Simulation summary

According to DFT-r2SCAN, As3GaIn6P4 [R3m, No. 160] has an a-axis length of 4.193 angstrom, a unit-cell edge length c of 71.99 angstrom, a ρ of 5.034 g/cm³ and a nearest-neighbor distance averaged over all atoms of 2.544 angstrom.
According to rev-vdW-DF2, Ba2TeSeS2 [Pm] has an a-axis length of 4.418 angstrom, a b-axis lattice constant of 4.378 angstrom, a unit-cell edge length c of 9.982 angstrom, a ρ of 4.804 g/cm³, a nearest-neighbor distance averaged over all atoms of 2.683 angstrom and a lattice parameter β (conventional cell) of 102.4 °.